Nb2ZrHf3N6 (space group P3m1, no. 156), (0001) biaxial strain, ε = +2.4%
functional: r2SCAN
remark: doubtful
energy relative to the unstrained structure: 18.41 meV/atom

strontium lanthanum gallate (SrLaGaO4) (space group I4mm, no. 107), +2% uniaxial deformation along [110]
functional: WC
average electron effective mass: 0.73 m_e

PbPd2ZrCa (space group Cmmm, no. 65), under 2 GPa pressure
functional: PBE
remark: doubtful: the k-mesh, or the interpolation on it, may be too coarse
density of electronic states g(E) within roughly 0.2 eV on either side of the Fermi level: 0.507 states/eV per atom

carborundum (SiC) (space group P63/mmc, no. 194)
functional: LDA
density of electronic states g(E) within roughly 0.2 eV on either side of the Fermi level: 0.118 states/eV per atom